ordered Si$_{0.4}$Ge$_{0.6}$ in C2/m / DFT-r2SCAN / mean bond length between the Si site and its 4 nearest neighbours 2.389 Å